| Crystal | Space group | Case | Method | Result |
|---|---|---|---|---|
| Y2Si2O7 | P21/m | - | r2SCAN meta-GGA | nearest-neighbour Si–O distance 1.61 angstrom; nearest-neighbour Y–O distance 2.24 angstrom |
| V3Co | Pm-3n | Co and V on each other's sites, charge: 0 | r2SCAN meta-GGA | total energy change on exchanging the positions of two nearby atoms 1.11 eV |
| Ba₇TeSe₅ | Cmcm | (010) facet, outermost layer 2 Ba, subsurface 2 Ba and Te | r2SCAN+rVV10 | work function 2.80 eV |
| Ba₃Ta₂O₈ | R3̄m | (011̄5) facet, outermost layer O, subsurface 2 O, from the bulk band edges | r2SCAN meta-GGA | electron affinity χ 1.31 eV |